- tetragonal PtY4 [I-42d]: r2SCAN total ms (with SOC) 1.09 μB per formula unit
- monoclinic U2PbS5 [P21/c]: r2SCAN total ms (with SOC) 3.77 μB per formula unit
- tetragonal SnAl4Ni15 [P4/mmm]: r2SCAN total ms (with SOC) 4.00 μB per formula unit
- hexagonal Cr6HfP4 [P-6m2]: r2SCAN total ms (with SOC) 0.69 μB per formula unit